Q: What does r2SCAN meta-GGA give for monoclinic Y2Sc4C3Bi3 (space group C2/c, no. 15)?
A: The density of electronic states at εF is 0.31 per eV per atom.

Task: estimate the r2SCAN+U+rVV10 result for triclinic V2IBr5 (space group P1, no. 1).
Answer: average net Bader charge per V atom 1.58 e, average net Bader charge per I atom -0.42 e and average net Bader charge per Br atom -0.55 e

Task: estimate the r2SCAN meta-GGA result for monoclinic Ir3PdSi4 (space group Pm, no. 6).
Answer: imaginary part of the interband dielectric function at 3 eV 14 and imaginary part of the interband dielectric function at 5 eV 12

Task: estimate the r2SCAN meta-GGA result for orthorhombic LaRhSe3 (space group Pnma, no. 62).
Answer: electron effective mass along b 0.50 m_0, electron m* (∥ c) 0.65 m_0 and electron effective mass along the a axis 1.5 m_0